Simulation summary

| Compound | Space group | System | Functional | Result |
|---|---|---|---|---|
| Y2FeCo | R3m | - | r2SCAN+SOC | magnetic anisotropy energy density -0.51 MJ/m³; magnetocrystalline anisotropy (MCA) -0.14 meV per magnetic atom |
| TlH5P2O8 | C2/c, monoclinic | hole carriers | HSE06+SOC | maximum PF/τ at 300 K 4.6 ×10¹⁰ W/(m K² s); maximum PF/τ at 600 K 7.8 ×10¹⁰ W/(m K² s); maximum PF/τ at 900 K 8.9 ×10¹⁰ W/(m K² s) |
| Ga10RhLa2 | I4/mmm, tetragonal | - | DFT (r2SCAN) | rigidity modulus 28.2 GPa; Young modulus 76.1 GPa; elastic anisotropy index Aᵁ 0.44 |
| UHgI4 | C2/c, monoclinic | - | r2SCAN+rVV10 | principal component of the electric field gradient at the mercury site -5.95 ×10²¹ V/m²; ηQ(Hg) 0.78; Hg quadrupolar coupling constant CQ (absolute value) 55.7 MHz; maximum mercury nuclear quadrupole resonance (NQR) frequency 30.5 MHz |